Simulation summary

Q: What does r2SCAN give for the AlMn3Sc2 (40-1) surface (space group C2)?
A: The surface energy is 1.6 J m-2.

Task: estimate the r2SCAN+U result for CuSr2O3 (space group Immm).
Answer: bulk modulus B_0 108 GPa

Task: estimate the r2SCAN result for Be3Mn2B2 (space group C2/m).
Answer: crystal density 4.69 g/cm3, decomposition energy ΔE_d (compound minus competing phases) -9 meV/atom, E_coh 4.62 eV/atom and density of states at the Fermi level 0.27 per eV per atom

Task: estimate the HSE06 result for AlIn2P3 (space group I-4m2).
Answer: calculated min. direct gap 2.10 eV

Q: What does r2SCAN give for Ba3Si2As4 (space group C2/c)?
A: The high-frequency dielectric constant ε_∞ (r2SCAN) is 8.56.

Q: What does r2SCAN give for ZrGe2O6 (space group P42/mnm)?
A: The modulus of elasticity in shear is 121 GPa and the Young's modulus is 310 GPa.

Q: What does r2SCAN give for BeLiSb (space group P6_3mc)?
A: The bulk modulus B_0 is 58 GPa.

Task: estimate the r2SCAN result for the Fe5ZrSi3 (103) surface (space group P4/mmm).
Answer: surface energy 2.3 J m-2

Q: What does an optimally tuned hybrid (PBE-based) give for O3-ScNaO2 (space group R-3m)?
A: The offset of the lowest direct gap above the band gap, calculated with the optimally tuned hybrid is 0.73 eV, the optimally tuned short-range exact-exchange fraction is 27.7 % and the Wannier function spread (tuning orbital) is 1.08 Å².

Q: What does r2SCAN give for Fe3Ni12Zn (space group P4/mmm)?
A: The modulus of elasticity in shear is 102 GPa and the Young's modulus is 263 GPa.

Task: estimate the r2SCAN result for GaLiK2F6 (space group Fm-3m).
Answer: modulus of elasticity in shear 31 GPa and Young's modulus 79 GPa

Q: What does r2SCAN give for Al4Fe5 (space group I4/mmm)?
A: The magnetic moment per atom is 1.4 μ_B/atom.

Q: What does r2SCAN+U+rVV10 give for CoPO4 (space group Cc)?
A: The heat of formation is -1.8 eV/atom.

Task: estimate the r2SCAN+DMFT on the frontier bands at 600 K with U = 4.5 eV and J = 0.57 eV result for AlVO3 (space group P-1) (u: 4.5, j: 0.57, bands: r2scan, kelvin: 600).
Answer: instantaneous local magnetic moment along one axis from DMFT on the frontier bands 1.99 μ_B

Q: What does a photovoltaic cell's simulation (drift-diffusion, with HSE06's gap and AMSET on r2SCAN's bands) give for zinc-blende GaAs (space group F-43m)?
A: The power conversion efficiency under 450 nm laser illumination is 31.0 %, the J–V curve fill factor at a laser wavelength of 450 nm is 84 %, the zero-bias spectral responsivity (SR) at a laser wavelength of 450 nm is 362 mA/W and the V_oc under 450 nm laser irradiation is 1.02 V.

Q: What does r2SCAN give for half-Heusler PtScSb?
A: The E(ZrBeSi-type) − E(this structure) is 369 meV/atom.